DFT results

- PbSnHf2O6 (P4/mmm): PBEsol (remark: without LO-TO splitting) highest-frequency Γ mode without LO–TO splitting 773 1/cm
- CaPbSn2O6 (P4/mmm): PBE E_f -1.68 eV/atom
- B2 CuZr, (111) biaxial strain, ε∥ = +3%, ε⊥ = 0: SevenNet-0 (machine-learned potential) E_strained − E_unstrained 24.59 meV atom⁻¹, direction-averaged in-plane stress σip (positive for tension) 7.168 GPa
- YCuTe2 (P3m1), -1.2% isotropic strain within the (10-10) plane: PET-MAD-S 1.6+D3(BJ) (machine-learned potential) volume per atom 27.2 A^3/atom
- SnHf3Se8 (P-4): LDA (remark: doubtful: it relaxed to a cell whose proportions differ from the given one's by over 8%) calculated Eg (direct) 1.024 eV
- Fe2CoPtB4 (Pm): PET-OMat-S (machine-learned potential) bulk elastic modulus 263 GPa
- ScGe2SbTe5 (P3m1), under +1.5% shear between [11-20] and [0001]: rev-vdW-DF2 calculated Eg (direct) 0.416 eV
- ordered Cd0.5Zn0.5S (P3m1), P3m1 configuration, 12% heteroatomic pairs: Stillinger-Weber (force field) E_rel (reference: P3m1 ordering, 25% unlike pairs) -0.196 meV atom⁻¹
- IrPt2Ni5Si8 (Pm), +1.2% isotropic strain within the (001) plane: PBEsol calculated Eg 0.00 eV
- Ga2Al2SbAs3 (Fmm2): WC electron effective mass m* 0.13 mₑ
- In2GaAlP4 (P-4m2), +0.5% isotropic strain within the (001) plane: PBEsol volume per atom 22.8 A^3/atom
- Ge4S2SeTe (I-4m2): r2SCAN volume per atom 22.2 A^3/atom
- In4Ga2P5As (Pm): PBE cell parameter a 5.847 Å, b-axis lattice constant 4.124 Å, c-axis lattice parameter 12.42 Å, mass density 4.595 g/cm^3, mean nearest-neighbor separation 2.482 Å, conventional unit cell angle β 90.06 °
- KLaRu2O6 (P4/mmm): MACE-MPA-0 (machine-learned potential) VRH shear modulus G 56.88 GPa, Young's modulus E in the Hill approximation 153.8 GPa, C11 227.7 GPa, C12 131.4 GPa, C13 140.8 GPa, C33 284.7 GPa
- rock salt TiN: LDA density of states within about 0.2 eV of the Fermi energy 0.391 states/eV per atom, ⟨vF⟩ 7.490 10⁵ m/s
- ordered Zr0.5Hf0.5O2 (P-4m2): PBEsol volume per atom 11.0 A^3/atom